Simulation summary

| formula | symmetry | method | electronic density of states N(E_F) with SO coupling [per eV per atom] |
|---|---|---|---|
| CoPtGeAs | P3m1, trigonal | r2SCAN meta-GGA | 0.47 |